Computed values

At the r2SCAN meta-GGA level, Se on O's site in monoclinic ZrO2 (P21/c) (on the O site with 3 Zr neighbours at a mean 2.09 Å, net spin 0 μB at charge +8 and 1 μB at charge +7) (remark: it has rearranged away from the named sites; one charge is never the lowest (negative U); an unsure charge correction; such values missed their lab check) shows an effective mode energy in charge state +8, one-dimensional +8/+7 configuration coordinate of 33 meV, a relaxation energy in charge state +7, from the equilibrium geometry of charge state +8 of 1.96 eV, a Huang–Rhys factor in charge state +7, starting from the geometry of charge state +8 of 73, an effective mode energy in charge state +7, one-dimensional +8/+7 configuration coordinate of 24 meV and a free-to-bound emission linewidth at 0 K (electron capture in charge state +8) of 0.55 eV.